Computed values

GaN, fixed AlN cell by PBE => lowest ω_opt(Γ) (< 0 if imaginary) 129.0 cm^-1, mean high-frequency relative permittivity 5.438, isotropically averaged refractive index n(λ → ∞) 2.332, birefringence (ne − no) 0.021; vs lab value: unstrained GaN (hexagonal, P63mc): electronic permittivity 5.35 (298 K); unstrained GaN (wurtzite, P63mc): refractive index 2.3 (300 K)
B2NAs (P-4m2), ε_biax = +1% in the (110) plane by LDA (remark: doubtful: differences from other cells or methods may come from unequal k-meshes, smearings or other settings) => lowest ω_opt(Γ) (< 0 if imaginary) 308.6 cm^-1
CuCd3Zn2O6 (P3m1) by MACE-MPA-0 (machine-learned potential) => lowest ω_opt(Γ) (< 0 if imaginary) 14.00 cm^-1
rutile-type NiF2, ε_biax = +0.8% in the (001) plane by MACE-MPA-0 (machine-learned potential) => lowest ω_opt(Γ) (< 0 if imaginary) 53.86 cm^-1
Al4HfZrC5 (R3m) by PBE => lowest ω_opt(Γ) (< 0 if imaginary) 98.87 cm^-1
orthorhombic SiSe2 (Ibam), +1.5% biaxial strain in the (001) plane, other dimensions held by CHGNet 0.3.0+D3(BJ) (machine-learned potential) => lowest ω_opt(Γ) (< 0 if imaginary) 45.47 cm^-1
Li3N (P6/mmm), ε_biax = -0.5% in the (0001) plane by PBEsol => lowest ω_opt(Γ) (< 0 if imaginary) -104.9 cm^-1
Ta3Ni3Ge2Si (P-6) by MACE-MPA-0 (machine-learned potential) => lowest ω_opt(Γ) (< 0 if imaginary) 75.42 cm^-1
CoCu (R-3m) by EAM (force field) => lowest ω_opt(Γ) (< 0 if imaginary) 121.7 cm^-1
FeAl (Pm-3m), ε_biax = -0.8% in the (001) plane by PET-OMat-S (machine-learned potential) => lowest ω_opt(Γ) (< 0 if imaginary) 344.1 cm^-1
NiCuZn2 (Pmmm), +2.4% (010) biaxial strain, out-of-plane dimension fixed by PBE => lowest ω_opt(Γ) (< 0 if imaginary) 119.6 cm^-1
In3B2PSb4 (R3m) by MACE-MPA-0 (machine-learned potential) => lowest ω_opt(Γ) (< 0 if imaginary) 17.90 cm^-1
CaHg5 (P6/mmm) by PBEsol => lowest ω_opt(Γ) (< 0 if imaginary) -39.89 cm^-1
rock-salt PbSe (Fm-3m), -1% biaxial strain in the (001) plane by PBEsol => lowest ω_opt(Γ) (< 0 if imaginary) 51.38 cm^-1
ordered Sc0.25Ga0.25Al0.5N (P3m1) by PET-OMAD-S (machine-learned potential) => lowest ω_opt(Γ) (< 0 if imaginary) 53.98 cm^-1
YTiO3 (Pm-3m) by PBE => lowest ω_opt(Γ) (< 0 if imaginary) -118.3 cm^-1
Bi2InN3 (P-3m1) by r2SCAN => lowest ω_opt(Γ) (< 0 if imaginary) -152.2 cm^-1
Fe3Co10Pd (P3m1) by SevenNet-l3i5 (machine-learned potential) => lowest ω_opt(Γ) (< 0 if imaginary) 35.46 cm^-1
Si2GeN4 (P2_1/m) by GFN1-xTB (tight binding) => lowest ω_opt(Γ) (< 0 if imaginary) 110.7 cm^-1
HfSnO4 (P-4m2) by PBE => lowest ω_opt(Γ) (< 0 if imaginary) 40.97 cm^-1
ordered Zr0.5Ti0.5Se2, nanosheet, +1.6% in-plane biaxial strain by LDA => lowest ω_opt(Γ) (< 0 if imaginary) 39.63 cm^-1
IrCo3Si4 (R3), +1% uniaxial strain parallel to [0001] by GFN1-xTB (tight binding) => lowest ω_opt(Γ) (< 0 if imaginary) 120.2 cm^-1
ZrS2 (P-3m1) by PBE+D3(BJ) => lowest ω_opt(Γ) (< 0 if imaginary) 157.2 cm^-1
GeSc2Te4 (I-4m2) by PET-OMat-S (machine-learned potential) => lowest ω_opt(Γ) (< 0 if imaginary) -50.14 cm^-1